Computed values

With r2SCAN+rVV10, we obtain for a (0001)-oriented surface of TlYS2 (space group #166) an ionization energy (IE) calculated with a semilocal XC functional of 4.06 eV and a semilocal EA of 2.38 eV.